Computed values

With HISS, we obtain for a Si dangling bond back-bonded to three O atoms near the SiO₂/Si(110) interface (4.3 Å into the amorphous SiO2 from interface 2, total charge 0, reaction: Si• + NH3 → Si-NH2 + H) (remark: one path at one site in one model; the bonds that change differ from those named; an end point may not be fully relaxed; not checked against measurements) an energy of the transition state relative to the neutral dangling bond alone and NH3 in the gas of 0.42 eV and an energy of the final state relative to the neutral dangling bond alone and NH3 in the gas of -0.11 eV.